DFT results

Formula; Symmetry; System; Functional; Remark; Change in the relaxed work of separation per H atom (its segregation energy from the crystal to the new surface, negative if it embrittles) [eV]; Relative change in the relaxed work of separation (from the pure crystal's) [%]
Ir; Fm-3m, #225; decohesion at a (111) layer of interstitial hydrogen atoms, hydrogen sheet concentration 31.27/nm², equivalent to 2 in each primitive planar cell, neutral supercell, split at an interlayer distance of 2.22 Å; PBEsol on rescaled r2SCAN geometries; the guests by themselves already part the crystal; -1.10; -103.5